cubic perovskite BRh3Y
functional: r2SCAN meta-GGA
remark: metallic, and in good metals electrons carry most of the heat
bulk over shear modulus: 2.08
longitudinal sound speed: 5.85 km/s
transverse sound speed: 3.17 km/s
mean sound speed: 3.53 km/s
Debye temperature: 431 K
minimum lattice thermal conductivity: 1.1 W/(m K)

ZnGa2Br8 [C2/m]
functional: HSE06 hybrid DFT
calculated least direct gap: 4.19 eV
calculated band gap with spin-orbit coupling: 4.07 eV

LaMg5P4 [P-3m1]
functional: r2SCAN meta-GGA
states at the Fermi level per eV per atom of its element (La 5d): 0.95
states at the Fermi level per eV per atom of its element (La 4f): 0.12
states at the Fermi level per eV per atom of its element (P 3p): 0.049

CaTe6Y5 [C2/m]
functional: r2SCAN+rVV10
states at the Fermi level per eV per atom of its element (Ca 3d): 0.26
states at the Fermi level per eV per atom of its element (Y 4d): 0.90
states at the Fermi level per eV per atom of its element (Te 5s): 0.007
states at the Fermi level per eV per atom of its element (Te 5p): 0.070

Co3InN [Pm-3m]
functional: r2SCAN meta-GGA
shear modulus: 106 GPa
Young's modulus: 272 GPa
Poisson ratio: 0.29
density: 9.10 g/cm³
hydrostatic bulk modulus: 215 GPa
universal anisotropy index: 0.02

ordered Ta0.5Nb0.5O2 [I4_1md]
functional: r2SCAN meta-GGA
cohesive energy with spin-orbit coupling: 7.00 eV/atom

B4Bi2CaO10 [P-1]
functional: r2SCAN meta-GGA
volume: 11.8 Å³ per atom

F4NaRh [P2_1/c]
functional: r2SCAN meta-GGA
energy above hull: 12 meV/atom
cohesive energy: 3.90 eV/atom
density: 4.56 g/cm³